Simulation summary

M-type GdTaO4, La dopant on a Ta site (La(Ta)), 1 in 4; HSE06; calculated widest gap near the Fermi level: 3.352 eV; calculated gap between filled and empty levels: 1.868 eV; net spin moment of the cell: 26 μB; largest spin moment on one atom: 6.930 μB
La3YO6 in R-3, No. 148, P dopant on an O site (P(O)) (site 1 of 2), 1 in 24; SevenNet-l3i5 (machine-learned potential); substitution energy: 6.07 eV
IrGe2 in C2/m, No. 12, neutral Ge vacancy defect (Vac(Ge)) (4-fold site), 36-atom cell; HSE12s; density of states within about 0.4 eV of the Fermi level: 0.319 states/eV per atom
TiAlN in I-4m2, No. 119, vanadium dopant on a Ti site, 1 in 10; LDA; density of states within about 0.4 eV of the Fermi level: 0.533 states/eV per atom
LaRuIrAsP in C2221, No. 20; PBEsol; density of states within about 0.4 eV of the Fermi level: 0.528 states/eV per atom
ordered V2In0.5Al0.5C in P-6m2, No. 187, neutral Al-on-vanadium antisite (Al(V)) (site 2 of 2), 32-atom cell; TASK; density of states within about 0.4 eV of the Fermi level: 0.543 states/eV per atom
Ta2Co2AlSb(110) slab in I-42d, No. 122, 10.2 Å film; r2SCAN; electron affinity: 4.31 eV
La2Cu2AsP in C2/m; BEEF-vdW (remark: doubtful: it includes the strain energy of another functional's geometry); energy of mixing from LaCuP and LaCuAs in the P63/mmc structure: 2.012 meV/atom